## ordered Ba$_{0.75}$Sr$_{0.25}$ (Cmcm)
HSE12s results
density of states within about 0.2 eV of the Fermi energy: 1.160 states/eV per atom

## B2 AlRu, Sb dopant on a Ru site, 1 in 16
optB88-vdW results
remark: doubtful: it includes the strain energy of another functional's geometry
ΔE$_{sub}$: 2.03 eV

## strontium magnesium antimonide (Sr$_2$MgSb$_2$) (Cmc2$_1$), (100) surface, 9.5 Å film
revTPSS results
ionization potential (IP): 3.67 eV

## hafnium titanium nickel silicide (HfTiNiSi$_2$) (Pmc2$_1$)
DFT (PBEsol) results
atomic volume: 14.5 Å^3/atom

## Rh-Pt-Al compound Rh$_4$PtAl$_5$ (P4/mmm), neutral Al vacancy (site 3 of 3), 40-atom cell, from the pure elements
rev-vdW-DF2 results
remark: doubtful: it includes the strain energy of another functional's geometry
ΔE$_f$: 2.20 eV

## hexagonal perovskite Nb$_4$Ba$_5$O$_{15}$, Ag dopant on a Nb site (6-fold site), 1 in 4
DFT (r2SCAN) results
ΔE$_{sub}$: 12.66 eV

## ordered Mg$_{0.5}$Zn$_{0.5}$Sc (Fm$\bar{3}$m), Ga dopant on a Zn site, 1 in 8
DFT (PBEsol) results
density of states within about 0.4 eV of the Fermi energy: 0.913 states/eV per atom

## Ru-Co compound RuCo$_5$ (P$\bar{3}$m1)
DFT (r2SCAN) results
a-axis lattice constant: 2.547 angstrom
cell parameter along the c axis: 24.23 angstrom

## Ba-Al-Sn compound Ba$_3$Al$_2$Sn$_3$ (P2$_1$/m), neutral Sn-on-Al antisite, 32-atom cell, from the pure elements
DFT (PBEsol) results
ΔE$_f$: -0.14 eV

## InZn$_2$AsN$_4$ (Pmn2$_1$)
mBEEF results
m$_h$* (harmonic average over directions): 0.463 mₑ

## Ge$_6$SnTe$_8$ (R$\bar{3}$), two-dimensional (2D) nanosheet, 1 layer
r2SCAN+rVV10 results
cleavage energy: 0.31 J m-2

## Nb$_4$Ta$_2$CN$_5$ (C2/m), (100) surface, 5.6 Å film
hybrid DFT (HSE06) results
WF: 3.39 eV

## ordered GaP$_{0.375}$As$_{0.625}$ (Cm), neutral P vacancy (site 1 of 3), 32-atom cell, from the pure elements
MACE-MPA-0 (machine-learned potential) results
ΔE$_f$: 2.80 eV

## ordered In$_{0.5}$Ga$_{0.5}$S$_{0.75}$Te$_{0.25}$ (P3m1), neutral Ga-on-Te antisite, 32-atom cell
rVV10 results
remark: doubtful: the moment doesn't fit the electron count, so bands are partly filled on this k-mesh
net spin magnetisation per cell: 0.556 μ_B
maximum local spin moment: 0.090 μ_B

## V5Pd7 (C2/m), (100) surface, 12.2 Å film
DFT (r2SCAN) results
remark: doubtful: the cells may be in different spin or electronic states, so their differences needn't come from the stated change
density of states within about 0.2 eV of the Fermi energy: 1.064 states/eV per atom

## SrGa2Al6 (P4/mmm), neutral Ga vacancy, 36-atom cell, from the pure elements
PET-OMat-S (machine-learned potential) results
ΔE$_f$: 0.82 eV